{"compound": "La₂Rh₃AgAs₄", "space_group": "P-4m2", "method": "r2SCAN", "bare Drude plasma energy [eV]": 3.61, "minimum Drude plasma frequency over polarization directions [eV]": 2.49, "lowest-energy plasmon [eV]": 16.12, "αs (opaque sample) [%]": 48, "daylight transmission at 10 nm thickness [%]": 38, "spectral width of the hyperbolic regime [eV]": 0.00}
{"compound": "TiVCu", "space_group": "P4/nmm", "method": "r2SCAN", "bare Drude plasma energy [eV]": 3.00, "lowest-energy plasmon [eV]": 16.11, "αs (opaque sample) [%]": 43, "daylight transmission at 10 nm thickness [%]": 16, "average interband ε₂ between 800 and 2500 nm": 32}
{"compound": "Sc3AuAl2", "space_group": "P4/mmm", "method": "r2SCAN", "bare Drude plasma energy [eV]": 3.38, "minimum Drude plasma frequency over polarization directions [eV]": 2.55, "lowest-energy plasmon [eV]": 13.32, "localized surface plasmon resonance quality factor −ε1/ε2 at 633 nm": 0.11, "αs (opaque sample) [%]": 43, "daylight transmission at 10 nm thickness [%]": 25}
{"compound": "La₂IrZnC", "space_group": "P4/mmm", "method": "r2SCAN", "bare Drude plasma energy [eV]": 4.29, "minimum Drude plasma frequency over polarization directions [eV]": 4.06, "lowest-energy plasmon [eV]": 8.14, "localized surface plasmon resonance quality factor −ε1/ε2 at 633 nm": 0.48, "αs (opaque sample) [%]": 41, "daylight transmission at 10 nm thickness [%]": 34}
{"compound": "La4Sb2O", "space_group": "I4/mmm", "method": "r2SCAN+rVV10", "bare Drude plasma energy [eV]": 2.95, "minimum Drude plasma frequency over polarization directions [eV]": 2.31, "lowest-energy plasmon [eV]": 9.07, "αs (opaque sample) [%]": 56, "daylight transmission at 10 nm thickness [%]": 46, "spectral width of the hyperbolic regime [eV]": 0.00}
{"compound": "SrMgIrGe₂", "space_group": "I-4m2", "method": "r2SCAN", "bare Drude plasma energy [eV]": 3.94, "minimum Drude plasma frequency over polarization directions [eV]": 3.79, "lowest-energy plasmon [eV]": 14.72, "αs (opaque sample) [%]": 48, "daylight transmission at 10 nm thickness [%]": 32, "spectral width of the hyperbolic regime [eV]": 0.00}
{"compound": "Ba3Au3Zn2", "space_group": "Cmcm", "method": "r2SCAN", "bare Drude plasma energy [eV]": 2.55, "minimum Drude plasma frequency over polarization directions [eV]": 2.25, "lowest-energy plasmon [eV]": 7.42, "localized surface plasmon resonance quality factor −ε1/ε2 at 633 nm": 0.66, "αs (opaque sample) [%]": 39, "daylight transmission at 10 nm thickness [%]": 40}
{"compound": "YMg4Pt15", "space_group": "P4/mmm", "method": "r2SCAN", "bare Drude plasma energy [eV]": 4.83, "minimum Drude plasma frequency over polarization directions [eV]": 3.94, "localized surface plasmon resonance quality factor −ε1/ε2 at 633 nm": 0.02, "αs (opaque sample) [%]": 33, "daylight transmission at 10 nm thickness [%]": 15, "spectral width of the hyperbolic regime [eV]": 0.00}
{"compound": "Ti₄AlSi₇", "space_group": "I-4m2", "method": "r2SCAN", "bare Drude plasma energy [eV]": 2.53, "minimum Drude plasma frequency over polarization directions [eV]": 1.68, "lowest-energy plasmon [eV]": 19.09, "αs (opaque sample) [%]": 46, "daylight transmission at 10 nm thickness [%]": 17, "spectral width of the hyperbolic regime [eV]": 0.00}
{"compound": "V4SiC2P", "space_group": "P-6m2", "method": "r2SCAN", "bare Drude plasma energy [eV]": 4.07, "minimum Drude plasma frequency over polarization directions [eV]": 3.83, "lowest-energy plasmon [eV]": 19.39, "localized surface plasmon resonance quality factor −ε1/ε2 at 633 nm": 0.01, "αs (opaque sample) [%]": 45, "daylight transmission at 10 nm thickness [%]": 26}
{"compound": "Mo2AsP", "space_group": "Imm2", "method": "r2SCAN", "bare Drude plasma energy [eV]": 4.18, "minimum Drude plasma frequency over polarization directions [eV]": 3.85, "lowest-energy plasmon [eV]": 22.15, "αs (opaque sample) [%]": 49, "daylight transmission at 10 nm thickness [%]": 21, "spectral width of the hyperbolic regime [eV]": 0.00}
{"compound": "HfMo₂", "space_group": "I4/mmm", "method": "r2SCAN", "bare Drude plasma energy [eV]": 6.11, "minimum Drude plasma frequency over polarization directions [eV]": 4.14, "lowest-energy plasmon [eV]": 10.56, "αs (opaque sample) [%]": 38, "daylight transmission at 10 nm thickness [%]": 12, "spectral width of the hyperbolic regime [eV]": 0.00}